First-principles data

At the DFT (PBE) level, CoRhAl4 (R-3m) shows an average DOS within approximately ±0.2 eV of the Fermi level of 0.504 states/eV per atom. According to DFT (PBE), the (100) surface of PdNi (Pmmn) (9.4 Å film) has an average DOS within approximately ±0.2 eV of the Fermi level of 1.790 states/eV per atom, a degree of spin polarisation around EF of -79.64 % and a maximum atom-resolved spin moment of 0.938 μ_B. At the DFT (PBE) level, a thin (100)-oriented layer of NbMo5 (about 8 Å thick ({111} on the underlying cubic axes), with Ta for the outermost Mo) shows an average DOS within approximately ±0.2 eV of the Fermi level of 0.963 states/eV per atom. At the DFT (PBE) level, the (100) surface of BaNiS2 (P4/nmm) (6.5 Å film) (remark: doubtful) shows an average DOS within approximately ±0.2 eV of the Fermi level of 0.800 states/eV per atom. At the DFT-LDA level, a (11-20)-oriented surface of rhombohedral CoNiSi4 (R-3m) (3.8 Å film) (remark: doubtful) shows an average DOS within approximately ±0.2 eV of the Fermi level of 0.509 states/eV per atom. At the r2SCAN meta-GGA level, a (10-10)-oriented surface of trigonal TaMo3N4 (P-3m1) (7.4 Å film) shows an average DOS within approximately ±0.2 eV of the Fermi level of 0.536 states/eV per atom. At the r2SCAN meta-GGA level, a (001)-oriented surface of rock-salt ZrC (Fm-3m) (9.3 Å film) shows an average DOS within approximately ±0.2 eV of the Fermi level of 0.141 states/eV per atom. According to DFT (PBE), the (001) surface of rock-salt TiN (Fm-3m) (8.5 Å film) has an average DOS within approximately ±0.2 eV of the Fermi level of 0.537 states/eV per atom. At the DFT-LDA level, a sheet of VSe2 (P-3m1) (5 layers) shows an average DOS within approximately ±0.2 eV of the Fermi level of 0.806 states/eV per atom. At the DFT-LDA level, a two-dimensional structure of tetragonal Sn2CuO3 (P4/nmm) (2 layers) shows an average DOS within approximately ±0.2 eV of the Fermi level of 0.215 states/eV per atom. According to DFT (PBE), the (110) surface of MoC (F-43m) (8.2 Å film) has an average DOS within approximately ±0.2 eV of the Fermi level of 0.607 states/eV per atom. At the r2SCAN meta-GGA level, a thin (001)-oriented layer of Si (about 10 Å thick, with Pb for the outermost Si) (remark: doubtful) shows an average DOS within approximately ±0.2 eV of the Fermi level of 0.308 states/eV per atom. At the WC level, a (100)-oriented surface of orthorhombic HfNiSi2 (Pmn21) (5.7 Å film) shows an average DOS within approximately ±0.2 eV of the Fermi level of 0.603 states/eV per atom. At the DFT (PBEsol) level, the (010) surface of HfZr4N5 (Immm) (4.5 Å film) (remark: doubtful) shows an average DOS within approximately ±0.2 eV of the Fermi level of 0.434 states/eV per atom. At the r2SCAN+rVV10 level, a two-dimensional structure of monoclinic NbMoS4 (Cm) (2 layers) shows an average DOS within approximately ±0.2 eV of the Fermi level of 0.477 states/eV per atom. According to DFT (PBEsol), a (110)-oriented surface of tetragonal RuIrGeSi (P4mm) (6.2 Å film) has an average DOS within approximately ±0.2 eV of the Fermi level of 0.612 states/eV per atom.